{"formula": "Fe₂Co₂NiPt₃", "sg": "Fmmm, orthorhombic", "xc": "PET-OMat-S (machine-learned potential)", "speed of sound (shear waves, polycrystal) [km/s]": 2.688, "Debye temperature from elastic constants [K]": 376.7}